DFT results

- AuCuSb₃ in P6̄c2, no. 188: DFT (r2SCAN) (remark: metallic, and in good metals electrons carry most of the heat) bulk over shear modulus 3.73, longitudinal sound speed 3.31 km/s, transverse sound speed 1.47 km/s, mean sound speed 1.66 km/s, Debye temperature 175 K, minimum lattice thermal conductivity 0.44 W/(m K)
- F₄InZn in P1, no. 1: DFT (r2SCAN) bulk over shear modulus 2.75, longitudinal sound speed 4.66 km/s, transverse sound speed 2.31 km/s, mean sound speed 2.59 km/s, Debye temperature 333 K, minimum lattice thermal conductivity 0.96 W/(m K)